Calculated properties

Cl4 Cs2 S2 U1 (space group C2/m) by r²SCAN+rVV10 → mean Bader charge (Cs) 0.87 e, mean Bader charge (U) 2.30 e, mean Bader charge (S) -0.73 e, mean Bader charge (Cl) -0.64 e